DFT results

According to DFT (r2SCAN), a Ga atom (bonded to 4 O; to 5 O without the defect; 3.22 Å from the defect) at an O vacancy holding one H (charge -1; as H on metal; the missing O was bonded to 1 In, 1 Ga and 1 Zn; nearest metals Ga at 1.8 Å, Zn at 2.1 Å, In at 2.6 Å, Zn at 2.7 Å and Zn at 3.3 Å) in amorphous InGaZnO4 (remark: such values missed their lab check; a learned potential made the glass; it may ionize in a larger cell; metals trap two of the electrons, and in HSE06 such forms are almost never as stable as charge +1; includes a lasting rearrangement of the glass) has a C_Q(⁷¹Ga) of 17.9 MHz and an asymmetry parameter η of the electric field gradient tensor of 0.77.